HSE06+D3(BJ) predicts that I2Br in P1 has a calculated energy gap of 2.3 eV. DFT-PBEsol predicts that Nb2TiSi2C5 in P3m1, trigonal (on the lattice of ZrNb2Si2C5) has a calculated energy gap of 0.0 eV. hybrid DFT (HSE06) gives HgCuAgSiSe4 in I-4, tetragonal a calculated energy gap of 0.8 eV. hybrid DFT (HSE06) predicts that BiY6O12 in R-3, rhombohedral (-2.4% uniaxial strain along [0001]) has a calculated energy gap of 0.0 eV.